{"formula": "V2GaGe2", "sg": "Cmce", "xc": "DFT (r2SCAN)", "net moment [μB/atom]": 0.00}